Calculated properties

ε-NbN (P63/mmc), at 3 GPa / TM / density of states within about 0.2 eV of the Fermi level 0.522 states/eV per atom
PuIn2 (Fd-3m) / r2SCAN / density of states within about 0.2 eV of the Fermi level 1.516 states/eV per atom / spin polarisation near the Fermi level 71.24 % / largest spin moment on one atom 5.530 μB
Sc4GaC2Bi (P-6m2), on the lattice of Sc4GaC2Sb / HSE06 / density of states within about 0.2 eV of the Fermi level 0.214 states/eV per atom / shear modulus (Hill average) 70.40 GPa / Young's modulus (Hill average) 173.7 GPa / elastic constant C11 220.0 GPa / elastic constant C12 73.35 GPa / elastic constant C13 44.92 GPa
HgSc2Zr (P4/mmm), on the lattice of MgSc2Zr / BEEF-vdW / density of states within about 0.2 eV of the Fermi level 1.157 states/eV per atom / mean Fermi velocity 2.306 10⁵ m/s
Hf2VS6 (R-3), biaxial ε∥ = -1.5%, (0001) plane / r2SCAN+D3(BJ) / density of states within about 0.2 eV of the Fermi level 0.460 states/eV per atom / spin polarisation near the Fermi level 96.63 % / largest spin moment on one atom 1.206 μB
FeCoSi (P63/mmc) / EV93 / density of states within about 0.2 eV of the Fermi level 0.928 states/eV per atom / spin polarisation near the Fermi level -46.69 % / largest spin moment on one atom 2.112 μB
Cr2Co3 (I4/mmm), at 5 GPa / r2SCAN / density of states within about 0.2 eV of the Fermi level 0.947 states/eV per atom
Co2AuSn (P4/mmm), biaxial ε∥ = +2%, (100) plane / PBEsol+SOC / density of states within about 0.2 eV of the Fermi level 0.873 states/eV per atom / largest spin moment on one atom 0.674 μB / largest orbital moment on one atom, in size 0.033 μB